{"formula": "amorphous indium-gallium oxide (1:5 In:Ga)", "case": "interstitial H (charge -1)", "xc": "r²SCAN", "remark": "not checked against measurements; a learned potential made the glass; without the cell's charged background, about 0.2 eV higher per unit of positive charge; with the core hole its sign may differ; some sites include a lasting rearrangement of the glass; most sites probably have a lower form", "O 1s core-level shift ΔEB in the initial-state approximation, averaged over all O within 4 Å of the defect and referenced to those atoms without the defect (mean value for 8 sites) [eV]": -0.15, "minimum over 8 defect sites of the mean initial-state O 1s core-level binding-energy shift of O atoms within 4 Å of the defect, relative to the same atoms without the defect [eV]": -0.24, "initial-state chemical shift of the O 1s binding energy (average for neighbouring O atoms up to 4 Å from the defect, relative to their own defect-free values, upper end of the range over 8 sites) [eV]": 0.00}
{"formula": "low-density a-InGaZnO₄ (ρ = 4.75 g/cm³)", "case": "O atom (bonded to 3 In and 1 Zn; 3.91 Å from the defect) at interstitial H (charge -1; as H on metal; nearest metals Ga at 1.6 Å, In at 2.6 Å, Zn at 2.7 Å, In at 3.4 Å and Ga at 3.6 Å)", "xc": "r²SCAN", "remark": "not checked against measurements; a learned potential made the glass; usually not the lowest form at this charge; without the cell's charged background, about 0.2 eV higher per unit of positive charge; with the core hole its sign may differ", "initial-state contribution to the O 1s binding energy shift from the average over O atoms in the defect-free film [eV]": 0.48, "initial-state ΔBE(O 1s) vs. the same atom without the defect [eV]": -0.09}